First-principles data

1. 4H-silicon carbide (P6₃mc, No. 186), (Si_C + V_C) complex, polytype 4H, defect charge -1, local symmetry C1: HSE06 at r2SCAN's lattice mean separation of the defect's silicon atom from 4 neighbouring silicon atoms 2.191 Å